First-principles data

[MACE-MPA-0+D3(BJ) (machine-learned potential)] GaIn2Hg3Te3I3 (P31m): volume = 35.1 Å³ per atom